Within r2SCAN, monoclinic W$_2$P$_3$ (C2/m, no. 12) is found to have a calculated band gap of 0.00 eV.
Within HSE (33% exact exchange) defect energies in mass action, Be-doped GaSb (10^20.54 cm⁻³) grown at 700 °C with an anion share of 1 is found to have a log10 of the holes per cm³ of 20.39 and a supersaturation of 0.197 eV.
Within r2SCAN, tetragonal TbRuSi (P4/nmm, no. 129) is found to have a volume of 19.2 Å³/atom.
Within PBEsol, tetragonal LaGeSi (I4$_1$md, no. 109) is found to have a density of 6.00 g/cm³ and a states at Fermi level of 0.53 per eV per atom.
a (1 1 0)-oriented cubic Y$_2$PdCu surface (Fm$\bar{3}$m, no. 225) was studied in PBE, where its surface energy equals 1.01 J/m2.
Zn-doped GaAs (10^17 cm⁻³) grown at 700 °C with an anion share of 0.4 was studied in r2SCAN, where its log10 of the holes per cm³ equals 16.98, its acceptor level equals 0.0222 eV and its supersaturation equals -1.25 eV.
tetragonal Th$_2$N$_2$Te (I4/mmm, no. 139) was studied in r2SCAN+rVV10, where its density equals 9.42 g/cm³, its energy above competing phases equals -360 meV/atom and its cohesive energy equals 7.11 eV/atom. Experimentally, it has a density of 9.44 g/cm³ ((Na0.25Bi0.75)2O2Cl type, X-ray density).
the Se dopant in Al$_{48}$N$_{48}$ under an applied strain of −1% was studied in r2SCAN (Freysoldt), where its (+/−) depth equals 0.190 eV and its optical ionisation energy equals 0.717 eV.
Within PET-MAD (on structures that it relaxed, not DFT), a (0001)-oriented rhombohedral Y$_3$Ni$_7$B$_2$ surface (R$\bar{3}$m, no. 166) is found to have a barrier to splitting gaseous N2 by a learned potential, which relaxed the structures of 0.00 eV and a barrier to splitting adsorbed N2 by a learned potential, which relaxed the structures of 1.22 eV.
tetragonal ThAl$_4$ (I4/mmm, no. 139) was studied in r2SCAN, where its volume equals 20.3 Å³/atom.
Within PBEsol, Si: the Si(001) surface with 1 Al, 2 O and 1 H added, structure d858fd is found to have an energy from the start of -0.76 eV.
Within r2SCAN, rhombohedral Mg$_2$Pt$_2$BiSb (R3m, no. 160) is found to have a density of 9.82 g/cm³, an energy above competing phases of 8 meV/atom, a cohesive energy of 3.96 eV/atom and a states at Fermi level of 0.41 per eV per atom.